DFT results

## CH3CH2OH* → CH3CHOH* + H* on Ir(111) with 2.5 Me-amd per nm², 1.61 nm² cell, Me-amd: N,N'-dimethylacetamidinate
r2SCAN+rVV10//rev-vdW-DF2 results
remark: the same calculation in rev-vdW-DF2 missed its lab check on clean surfaces' barriers
Ea from the adsorbed reactant: 0.75 eV
reverse activation barrier from the separately adsorbed products: 0.91 eV

## the reaction RuO(CH2CHCHCH2)* → RuO* + CH2CHCHCH2* on Ru(10-15)
rev-vdW-DF2 results
remark: this method missed its lab check; a bond is so stretched that an adsorbate may be little more than its pieces
Ea from the adsorbed reactant: 0.25 eV